Calculated properties

## gaseous MoMeCl2, name: dichloro(methyl)molybdenum
binary-encounter-Bethe (BEB) theory on Hartree-Fock orbitals with an ωB97M-V threshold results
remark: not checked against measurements; Hartree-Fock's electronic state may differ from DFT's
peak total electron-impact ionization cross section: 13.5 Å²
electron energy at the peak of the ionization cross section: 72 eV

## gaseous BCl(OiPr), name: chloro(isopropoxo)boron
binary-encounter-Bethe (BEB) theory on Hartree-Fock orbitals with an ωB97M-V threshold results
remark: not checked against measurements
peak total electron-impact ionization cross section: 13.7 Å²
electron energy at the peak of the ionization cross section: 78 eV

## gaseous RuCpEt(CO)2, name: dicarbonyl(cyclopentadienyl)(ethyl)ruthenium
binary-encounter-Bethe (BEB) theory on Hartree-Fock orbitals with an ωB97M-V threshold results
remark: not checked against measurements; Hartree-Fock's electronic state may differ from DFT's
peak total electron-impact ionization cross section: 25.8 Å²
electron energy at the peak of the ionization cross section: 81 eV

## gaseous NbF4(NCO), name: tetrafluoro(isocyanato)niobium
binary-encounter-Bethe (BEB) theory on Hartree-Fock orbitals with an ωB97M-V threshold results
remark: not checked against measurements; Hartree-Fock's electronic state may differ from DFT's
peak total electron-impact ionization cross section: 10.4 Å²
electron energy at the peak of the ionization cross section: 116 eV

## gaseous ZnEt(SMe), name: ethyl(methanethiolato)zinc
binary-encounter-Bethe (BEB) theory on Hartree-Fock orbitals with an ωB97M-V threshold results
remark: not checked against measurements
peak total electron-impact ionization cross section: 15.2 Å²
electron energy at the peak of the ionization cross section: 70 eV

## gaseous BCl(NH3), name: amminechloroboron
binary-encounter-Bethe (BEB) theory on Hartree-Fock orbitals with an ωB97M-V threshold results
remark: not checked against measurements
peak total electron-impact ionization cross section: 8.94 Å²
electron energy at the peak of the ionization cross section: 66 eV

## gaseous ScHCl2, name: dichlorohydridoscandium
binary-encounter-Bethe (BEB) theory on Hartree-Fock orbitals with an ωB97M-V threshold results
remark: not checked against measurements; Hartree-Fock's electronic state may differ from DFT's
peak total electron-impact ionization cross section: 10.0 Å²
electron energy at the peak of the ionization cross section: 68 eV

## gaseous AcOH, name: acetic acid
binary-encounter-Bethe (BEB) theory on Hartree-Fock orbitals with an ωB97M-V threshold results
peak total electron-impact ionization cross section: 7.22 Å²

## gaseous SO2I2, name: diiododioxosulfur
binary-encounter-Bethe (BEB) theory on Hartree-Fock orbitals with an ωB97M-V threshold results
remark: not checked against measurements
peak total electron-impact ionization cross section: 13.9 Å²
electron energy at the peak of the ionization cross section: 70 eV

## gaseous SF4Br, name: bromotetrafluorosulfur
binary-encounter-Bethe (BEB) theory on Hartree-Fock orbitals with an ωB97M-V threshold results
remark: not checked against measurements; a species has a lower, rearranged form
peak total electron-impact ionization cross section: 9.92 Å²
electron energy at the peak of the ionization cross section: 96 eV

## gaseous TiF4(NMe3), name: tetrafluoro(trimethylamine)titanium
binary-encounter-Bethe (BEB) theory on Hartree-Fock orbitals with an ωB97M-V threshold results
remark: not checked against measurements; Hartree-Fock's electronic state may differ from DFT's
peak total electron-impact ionization cross section: 15.6 Å²
electron energy at the peak of the ionization cross section: 100 eV

## gaseous Ti(OiPr)3, name: triisopropoxotitanium
binary-encounter-Bethe (BEB) theory on Hartree-Fock orbitals with an ωB97M-V threshold results
remark: not checked against measurements; Hartree-Fock's electronic state may differ from DFT's
peak total electron-impact ionization cross section: 31.1 Å²
electron energy at the peak of the ionization cross section: 82 eV

## gaseous GeCl4(PMe3), name: tetrachloro(trimethylphosphine)germanium
binary-encounter-Bethe (BEB) theory on Hartree-Fock orbitals with an ωB97M-V threshold results
remark: not checked against measurements
peak total electron-impact ionization cross section: 26.6 Å²
electron energy at the peak of the ionization cross section: 70 eV

## gaseous TaCl2(OEt), name: dichloro(ethoxo)tantalum
binary-encounter-Bethe (BEB) theory on Hartree-Fock orbitals with an ωB97M-V threshold results
remark: not checked against measurements; Hartree-Fock's electronic state may differ from DFT's; spin-contaminated
peak total electron-impact ionization cross section: 17.5 Å²
electron energy at the peak of the ionization cross section: 74 eV

## gaseous OsI4, name: osmium tetraiodide
binary-encounter-Bethe (BEB) theory on Hartree-Fock orbitals with an ωB97M-V threshold results
remark: not checked against measurements; Hartree-Fock's electronic state may differ from DFT's
peak total electron-impact ionization cross section: 25.3 Å²
electron energy at the peak of the ionization cross section: 57 eV

## gaseous TiFCl2, name: dichlorofluorotitanium
binary-encounter-Bethe (BEB) theory on Hartree-Fock orbitals with an ωB97M-V threshold results
remark: not checked against measurements; Hartree-Fock's electronic state may differ from DFT's
peak total electron-impact ionization cross section: 10.3 Å²
electron energy at the peak of the ionization cross section: 77 eV

## gaseous Ni(CO)3(SMe2), name: tricarbonyl(dimethyl sulfide)nickel
binary-encounter-Bethe (BEB) theory on Hartree-Fock orbitals with an ωB97M-V threshold results
remark: not checked against measurements; its ionization threshold is unsure; Hartree-Fock's electronic state may differ from DFT's
peak total electron-impact ionization cross section: 19.0 Å²
electron energy at the peak of the ionization cross section: 96 eV

## gaseous InCl2(NSi2H6), name: dichloro(disilylamido)indium
binary-encounter-Bethe (BEB) theory on Hartree-Fock orbitals with an ωB97M-V threshold results
remark: not checked against measurements
peak total electron-impact ionization cross section: 18.9 Å²
electron energy at the peak of the ionization cross section: 71 eV

## gaseous SeO(OH)2, name: dihydroxooxoselenium
binary-encounter-Bethe (BEB) theory on Hartree-Fock orbitals with an ωB97M-V threshold results
remark: not checked against measurements
peak total electron-impact ionization cross section: 7.71 Å²
electron energy at the peak of the ionization cross section: 94 eV

## gaseous PFBr, name: bromofluorophosphorus
binary-encounter-Bethe (BEB) theory on Hartree-Fock orbitals with an ωB97M-V threshold results
remark: not checked against measurements
peak total electron-impact ionization cross section: 7.78 Å²
electron energy at the peak of the ionization cross section: 70 eV

## gaseous Ru(C6H6)(cod), name: (benzene)(1,5-cyclooctadiene)ruthenium
binary-encounter-Bethe (BEB) theory on Hartree-Fock orbitals with an ωB97M-V threshold results
remark: not checked against measurements; Hartree-Fock's electronic state may differ from DFT's
peak total electron-impact ionization cross section: 38.9 Å²
electron energy at the peak of the ionization cross section: 74 eV

## gaseous Ga(tBu), name: (tert-butyl)gallium
binary-encounter-Bethe (BEB) theory on Hartree-Fock orbitals with an ωB97M-V threshold results
remark: not checked against measurements
peak total electron-impact ionization cross section: 14.5 Å²
electron energy at the peak of the ionization cross section: 70 eV

## gaseous SbBr3, name: antimony tribromide
binary-encounter-Bethe (BEB) theory on Hartree-Fock orbitals with an ωB97M-V threshold results
remark: not checked against measurements
peak total electron-impact ionization cross section: 15.7 Å²
electron energy at the peak of the ionization cross section: 60 eV

## gaseous SiCl2(PMe3), name: dichloro(trimethylphosphine)silicon
binary-encounter-Bethe (BEB) theory on Hartree-Fock orbitals with an ωB97M-V threshold results
remark: not checked against measurements
peak total electron-impact ionization cross section: 21.6 Å²
electron energy at the peak of the ionization cross section: 68 eV